Simulation summary

Q: What does r2SCAN+U give for Cu₇Mn₁₁O₂₄ in P1?
A: The ΔH_f is -1.59 eV per atom.

Q: What does r2SCAN give for Pd8SnSb2 in C2/m?
A: The ΔH_f is -0.44 eV per atom.

Task: estimate the r2SCAN result for Ti3Cr2Si3 in P63/mcm.
Answer: ΔH_f -0.62 eV per atom

Task: estimate the r2SCAN result for Pd₄Au₅ in Immm.
Answer: ΔH_f -0.09 eV per atom

Q: What does r2SCAN give for Zr₅SbP₂ in I4/mcm?
A: The ΔH_f is -1.19 eV per atom.

Q: What does r2SCAN give for La₃Co₄P₄ in Immm?
A: The ΔH_f is -0.97 eV per atom.

Q: What does r2SCAN+rVV10 give for Na₄GeSe₄·14H₂O in C2?
A: The ΔH_f is -1.08 eV per atom.

Q: What does r2SCAN give for α-RbN3 in I4/mcm?
A: The ΔH_f is -0.18 eV per atom.
Experimentally, it has a formation enthalpy of -0.42 kJ/mol, or -0.0011 eV/atom (298 K).

Q: What does r2SCAN give for LaInSn₂ in P4/mmm?
A: The ΔH_f is -0.59 eV per atom.

Q: What does r2SCAN+rVV10 give for K3Ag3Sb2 in R-3m?
A: The ΔH_f is -0.40 eV per atom.

Task: estimate the r2SCAN result for Ta₆WRu₃ in P2₁/m.
Answer: ΔH_f -0.33 eV per atom

Q: What does r2SCAN give for LaZn₂Ga₅ in Immm?
A: The ΔH_f is -0.26 eV per atom.

Task: estimate the r2SCAN+rVV10 result for TlPaCl₆ in C2/m.
Answer: ΔH_f -1.96 eV per atom

Task: estimate the r2SCAN+rVV10 result for Cs₃Pm₂YS₆ in C2/m.
Answer: ΔH_f -2.15 eV per atom

Q: What does r2SCAN give for ScW₂Al₄ in I4/mmm?
A: The ΔH_f is -0.30 eV per atom.

Q: What does r2SCAN give for MgNbGa₂ in P4/mmm?
A: The ΔH_f is -0.21 eV per atom.

Q: What does r2SCAN give for CsCoC4O4 in I-4?
A: The ΔH_f is -0.91 eV per atom.

Q: What does r2SCAN give for Sc₄MgRhCu₂ in R-3m?
A: The ΔH_f is -0.38 eV per atom.

Q: What does r2SCAN+rVV10 give for PmSI in R-3m?
A: The ΔH_f is -2.09 eV per atom.

Q: What does r2SCAN give for Mn₄Rh₂As₃ in Amm2?
A: The ΔH_f is -0.47 eV per atom.

Task: estimate the r2SCAN result for SrAg in Cmcm.
Answer: ΔH_f -0.29 eV per atom

Task: estimate the r2SCAN+rVV10 result for C₃₀H₂₈B₂N₂O₄ in P-1.
Answer: ΔH_f -0.20 eV per atom

Q: What does r2SCAN+rVV10 give for Tl4La3PuS8 in R-3m?
A: The ΔH_f is -1.68 eV per atom.

Task: estimate the r2SCAN result for Ba₄AgIn in P4/mmm.
Answer: ΔH_f -0.29 eV per atom